Computed values

Compound	Symmetry	System	Method	Result
copper	Fm-3m, cubic	ordered alloy formed by replacing 1 out of every 16 Cu atoms with Ru, neutral Cu15Ru cell of symmetry Im-3m	PBEsol	average cell edge a reduced to the host unit cell 3.582 angstrom
elemental ruthenium	P6_3/mmc, hexagonal	ordered alloy formed by replacing 1 out of every 16 Ru atoms with Sc, neutral Ru15Sc cell of symmetry P-6m2	r2SCAN	average cell edge a reduced to the host unit cell 2.717 angstrom; average lattice parameter c referred to the host unit cell 4.315 angstrom
GaAs	F-43m	ordered alloy with Mn on 1 of 8 Ga sites, neutral Ga7MnAs8 cell of symmetry F-43m	r2SCAN	average cell edge a reduced to the host unit cell 5.678 angstrom; local magnetic moment on Mn 3.85 μB
InP	F-43m	ordered alloy with Y on 1 of 8 In sites, neutral In7YP8 cell of symmetry F-43m	PBEsol	average cell edge a reduced to the host unit cell 5.931 angstrom
wolfram	Im-3m, cubic	ordered alloy formed by replacing 1 out of every 16 W atoms with As, neutral W15As cell of symmetry Pm-3m	PBEsol	average cell edge a reduced to the host unit cell 3.148 angstrom
molybdenum	Im-3m, cubic	ordered alloy formed by replacing 1 out of every 16 Mo atoms with Pt, neutral Mo15Pt cell of symmetry Pm-3m	RPBE	average cell edge a reduced to the host unit cell 3.177 angstrom